Co0.75Ru0.25 (space group No. 194), randomly substituted solid solution
functional: DFT (r2SCAN)
cell volume per atom: 11.6 Å3/atom

Sr4BaO5 (space group No. 12), neutral v_O defect, 2c site (0, 0, 0.5), under O-rich conditions
functional: DFT (r2SCAN)
ΔE_f: 6.78 eV

Tb2BaS4 (space group No. 62), N_S defect, Wyckoff position 4c at (0.08, 0.25, 0.58)
functional: r2SCAN+rVV10 with HSE06 band edges
remark: further charges may be stable
unpaired-electron count n_unp at a net charge of +2: 1
unpaired-electron count n_unp at a net charge of -1: 0.00

olivine-type Mg2SiS4 (space group Pnma), Mg vacancy, site 4c at 0.23 0.25 0.49
functional: r2SCAN with HSE06 band edges
remark: further charges may be stable
(2+/0) thermodynamic transition level above the valence band edge: 0.62 eV
(2+/0) thermodynamic transition level below the conduction band edge: 3.41 eV
(1−/2−) thermodynamic transition level above the valence band edge: 1.39 eV
(1−/2−) thermodynamic transition level below the conduction band edge: 2.64 eV

FeB-type CuLa(100) surface, top layer La, then Cu
functional: DFT (r2SCAN)
work function Φ: 2.36 eV

CdZnTe2 (space group Cm), Te on Zn's site, site 2a at 0.75 0 0.42
functional: hybrid DFT (HSE06)
(2+/1+) thermodynamic transition level above the valence band edge: 0.07 eV
(2+/1+) thermodynamic transition level below the conduction band edge: 1.77 eV
(1+/0) thermodynamic transition level above the valence band edge: 0.44 eV
(1+/0) thermodynamic transition level below the conduction band edge: 1.40 eV
(0/1−) thermodynamic transition level above the valence band edge: 1.13 eV
(0/1−) thermodynamic transition level below the conduction band edge: 0.71 eV

4H-silicon carbide, F_C defect
functional: hybrid DFT (HSE06)
remark: shallow levels aren't counted
highest thermodynamically stable charge state: 3 e
minimum stable charge: -1 e

AlIn2Sb3 (space group No. 119), self-trapped hole (STH)
functional: r2SCAN+rVV10
remark: no self-trapped carrier was found
stabilisation energy of the self-trapped state: 0.00 eV

BiMoO4F (space group C2/m), (11-1) surface, ending in O over Mo, O and 2 O
functional: DFT (r2SCAN)
outward displacement of the outermost O atoms relative to the slab centre: -0.17 Å

GaPO4 (space group C2221), (110) surface, ending in GaO over O
functional: DFT (r2SCAN)
energy of filled surface states above the top of the valence band: 0.29 eV
depth of empty surface states below the conduction band minimum: 0.14 eV
isotropic surface stress f (tensile positive): -0.7 N/m

monoclinic zirconium dioxide (space group No. 14), Fe_i defect
functional: r2SCAN with HSE06 band edges
remark: further charges may be stable
free-to-bound emission linewidth at 300 K (electron capture in charge state +3): 0.60 eV

CdCuAgSiTe4 (space group No. 82), P_Si defect
functional: r2SCAN+rVV10 with HSE06 band edges
unpaired-electron count n_unp at a net charge of +1: 0.00
unpaired-electron count n_unp at a net charge of 0: 1
unpaired-electron count n_unp at a net charge of -1: 0.00

MgSnP2 (space group I-42d), P on Sn's site, in the growth that favours it most
functional: r2SCAN with HSE06 band edges
remark: further charges may be stable
E_f(q = +1, E_F = E_VBM): 0.19 eV
E_f(q = -1, E_F = E_VBM): 3.84 eV
E_f(q = -2, E_F = E_VBM): 6.14 eV
E_f(q = -3, E_F = E_VBM): 8.61 eV

PdCaSi(001) surface (space group No. 14), top layer Si, then Ca
functional: DFT (r2SCAN)
γ_surf: 1.28 J m⁻²

NbCuO3 (space group No. 12), N_O defect, lattice site 4i, frac. coords [0.13, 0, 0.44]
functional: r2SCAN with HSE06 band edges
remark: further charges may be stable
unpaired-electron count n_unp at a net charge of 0: 1
unpaired-electron count n_unp at a net charge of -1: 0.00

Pd2La2O5 (space group No. 84), Tb_La defect, in the growth limit that most favours this defect
functional: r2SCAN with HSE06 band edges
formation energy with the Fermi level at midgap: 0.20 eV

TiCu4S4(001) surface (space group No. 121), top layer Cu, then 2 S, from the bulk band edges
functional: DFT (r2SCAN)
E_vac − E_VBM: 6.18 eV

Ga2O3 (space group Pbcn), interstitial Li
functional: r2SCAN with HSE06 band edges
(1+/0) thermodynamic transition level above the valence band edge: 4.28 eV
(1+/0) thermodynamic transition level below the conduction band edge: 0.01 eV

half-Heusler YAuSn (space group F-43m), (311) surface, ending in half a plane of Au over Y, from the bulk band edges
functional: hybrid DFT (HSE06)
E_vac − E_VBM: 3.06 eV

CoFe2Ge (space group No. 216), neutral v_Ge defect, under germanium-rich conditions
functional: DFT (r2SCAN)
remark: ends as Fe on Ge's site beside a vacancy of Fe
ΔE_f: 0.58 eV

LaCO (space group No. 12), O vacancy migration, ion charge: -2, path: the easiest
functional: r2SCAN on a learned potential's paths
E_mig: 0.54 eV

W3Ti(110) surface (space group No. 225), top layer W3Ti, then W3Ti
functional: DFT (r2SCAN)
work function Φ: 4.79 eV

GaHg2CuS4 (space group No. 82), Ga_Cu defect
functional: hybrid DFT (HSE06)
remark: further charges may be stable
(2+/1+) thermodynamic transition level above the valence band edge: 0.96 eV
(2+/1+) thermodynamic transition level below the conduction band edge: 0.02 eV
(1+/0) thermodynamic transition level above the valence band edge: 0.98 eV
(1+/0) thermodynamic transition level below the conduction band edge: 0.00 eV

HZO (space group No. 7), Mg_Hf defect, ordered arrangement of the alloy atoms
functional: hybrid DFT (HSE06)
defect magnetic moment μ in the q = -1 state: 1 μ_B
defect magnetic moment μ in the q = -2 state: 0 μ_B